Computed values

## ZrTiNO (space group R3m), Ti(Zr)^× center, pure-element reservoirs, 28-atom supercell
r²SCAN results
energy of formation: 0.02 eV